DFT (r2SCAN) run on HfPdCuSi2 in I-4m2 finished: shear modulus G = 71.8 GPa, Young's modulus E = 189 GPa, Poisson's coefficient ν = 0.32, ρ = 9.08 g/cc, bulk modulus of elasticity = 170 GPa, elastic anisotropy index Aᵁ = 0.39
DFT (r2SCAN) run on Mg5In2 in Cmcm finished: enthalpy of formation = -0.1 eV per atom
DFT (r2SCAN) run on ZnP in #61 finished: effective mass of holes in the c direction = 0.27 m_0, hole effective mass along the a axis = 0.38 m_0, hole mass along the b-axis = 0.88 m_0
DFT (r2SCAN) run on Ni₂IrSb in #123 finished: real part of the relative permittivity at 633 nm = 1.6, Im(ε) at 633 nm = 34